Computed values

r²SCAN run on Y2MgGeC (P4/mmm, tetragonal) finished: mean Y Bader volume = 16.1 Å³, mean Mg Bader volume = 6.7 Å³, mean Ge Bader volume = 40.6 Å³, mean C Bader volume = 21.8 Å³
r²SCAN run on Ba5RhAu2O (Cmc21, orthorhombic) finished: mean Ba Bader volume = 31.8 Å³, mean Rh Bader volume = 38.5 Å³, mean Au Bader volume = 45.5 Å³, mean O Bader volume = 18.5 Å³